- Cr4 Ni2 Pd1 Pt1 (No. 65), under an applied pressure of 10 GPa: PBEsol bulk modulus B 300 GPa
- Al2 Te4 Zn1 (No. 111): LDA bulk modulus B 42 GPa
- C1 Y2 (No. 166): r²SCAN bulk modulus B 66 GPa
- Ni5 Pt1 Si6 (No. 25): r²SCAN bulk modulus B 185 GPa
- Co3 Zr1 (No. 221): PBEsol bulk modulus B 193 GPa
- Co5 Ni1 Pt4 (No. 47): PBEsol bulk modulus B 248 GPa
- Ir4Mg3Si (I4/mmm): r²SCAN bulk modulus B 191 GPa
- Cd6Cu (R-3): r²SCAN bulk modulus B 52 GPa